Simulation summary

* β-Si3N4(0001) with 6.0 × 10¹⁴ cm⁻² OH and 6.0 × 10¹⁴ cm⁻² NH, reaction OH* + EtOH → OEt* + H2O (EtOH = ethanol), 1.50 nm² cell: r²SCAN+rVV10 (remark: the slab has a lower form) Bader charge of the reacting Si atom at the transition state 3.22 e, Bader charge of the reacting H atom at the transition state 0.63 e
* a-SiO2 (4.1 OH/nm²), reaction [C2H3O2]* + TiCl4 → Cl* + [C2H3O2]TiCl3 at a full inhibitor layer of acetic acid (bound by AcOH + OH* → C2H3O2* + H2O; 3.4 per nm²), less one molecule per cell,, 1.45 nm² cell: r²SCAN+rVV10 (remark: an unconfirmed saddle; one patch of a glass that a learned potential made; the slab has a lower form) Bader charge of the reacting Si atom at the transition state 3.30 e, Bader charge of the reacting O atom at the transition state -1.38 e, Bader charge of the reacting Ti atom at the transition state 2.11 e, Bader charge of the reacting Cl atom at the transition state -0.63 e